DFT results

Q: What does r2SCAN+U give for orthorhombic FeBiO₃?
A: The net moment per magnetic atom from an unconstrained noncollinear calculation is 0.00 μB.

Q: What does r2SCAN+rVV10 give for CaBaTe₄ in P4/nbm?
A: The cell volume per atom is 34.6 Å³ per atom.

Task: estimate the AFQMC on cohesion (with the RPA's size correction) result for thortveitite-type Mg₂As₂O₇.
Answer: atomisation energy per atom calculated with AFQMC 4.71 eV atom⁻¹ and proportion of the cohesion energy arising from correlation effects 43 %

Task: estimate the G0W0 from r2SCAN, before the exciton result for CsDyCdSe3 in Cmcm (remark: 4f levels left out).
Answer: calculated E_g (G0W0, no excitonic correction) 3.71 eV